DFT results

rev-vdW-DF2 predicts that the band of the wag of SiH2 bonded to Cl and O (mixed with the scissor of SiH2 bonded to Cl and O; one mode per cell) at the reacting site after the step O-H* + SiH2Cl2 → O-SiH2Cl* + HCl on (0001)-oriented α-Al2O3 with a hydroxylated surface (15.3 bridging OH sites/nm²) (1.4 nm² per periodic cell) (remark: not checked against measurements; the product may have lower forms) has an infrared intensity (per cell, field normal to the surface) of 11 km/mol. r2SCAN molecular dynamics predicts that one impact of a neutral 25 eV Ar atom on Cu(110) without adsorbates (normal incidence, impact line 1.25 Å from a top Cu atom and 1.01 Å from another Cu atom 1.1 Å below the top, slab at 0 K) (remark: one trajectory, not a mean) has a kinetic energy of the reflected Ar of 3.19 eV, a share of its energy that the reflected Ar keeps of 12.7 %, an exit angle of the reflected Ar (from the normal) of 10 degrees and a scattering angle of the reflected Ar (from its incident direction) of 170 degrees. PBEsol + Kubo-Greenwood gives amorphous-phase Ni45Al30O25 (quenched melt, moments initialised ferromagnetically, phonons neglected) (remark: this method missed its lab check on glasses; its elements have begun to separate, so it may depend on the cell's size; a learned potential made the glass) a residual resistivity of one spin channel alone (spin parallel to the starting moments) of 430 μΩ cm and a residual resistivity of one spin channel alone (spin antiparallel to the starting moments) of 480 μΩ cm. HSE06 on r2SCAN geometries predicts that an O atom (bonded to 3 Ga; 3.48 Å from the defect) at interstitial H (charge -1; as a hydroxyl; nearest metals Zn at 2.4 Å, Zn at 2.4 Å, Zn at 2.4 Å, Zn at 2.7 Å and Ga at 2.9 Å) in amorphous gallium-zinc oxide (1:2 Ga:Zn) (remark: such values missed their lab check; a learned potential made the glass; it may ionize in a larger cell; metals trap two of the electrons, and in HSE06 such forms are almost never as stable as charge +1; includes a lasting rearrangement of the glass) has a quadrupole coupling C_Q of ¹⁷O of 5.02 MHz. HSE06 on r2SCAN+rVV10 geometries gives Cl-doped 2H-WS2 (P63/mmc, 6.25% of S sites substituted, 2.3×10²¹ cm⁻³) (bulk layered, fixed cell of the undoped crystal (r2SCAN+rVV10), periodic neutral dopants, 3m site, SOC excluded) (remark: not checked against measurements; another form is close in energy, and other methods may prefer it) a shift on doping of the fourth-lowest level into which the conduction band edge splits of 0.073 eV and a spectral weight of the fourth-lowest level into which the conduction band edge splits of 8 %. RPBE on r2SCAN geometries predicts that a substitutional K impurity at the Si site in Ni2Si (Pnma) (remark: not checked against measurements) has a solution energy (against bulk K and bulk Si) of 5.93 eV. LAK with a full core hole on r2SCAN geometries gives an O atom (of a hydroxyl; neighbours In at 2.22 Å (which has 6 O), In at 2.25 Å (6 O), In at 2.37 Å (6 O); H at 0.983 Å; 0.98 Å from the defect) at interstitial H (charge +1; as a hydroxyl; nearest metals In at 2.7 Å, In at 2.8 Å, Zn at 2.8 Å, In at 2.9 Å and In at 3.1 Å) in amorphous indium-zinc oxide (2:1 In:Zn) (broadening of 1 eV, energy axis shifted so the ZnO peak matches experiment) (remark: not checked against measurements; a learned potential made the glass) a peak cross-section of the O K-edge absorption (1st of 2 peaks) of 1.12 Mb and a peak cross-section of the O K-edge absorption (2nd of 2 peaks) of 1.23 Mb. rev-vdW-DF2//r2SCAN+rVV10 gives the reaction GeH3Cl(g) → GeH3* + Cl* (dissociative adsorption) at the two atoms of one dimer (bare Ge and bare Ge) on otherwise H-covered Ge(001)-2×1 (2.56 nm² cell) (remark: not checked against measurements) an adsorption energy before reaction (negative if bound) of -0.57 eV and a reaction energy (from the separated reactants to the product) of -1.68 eV.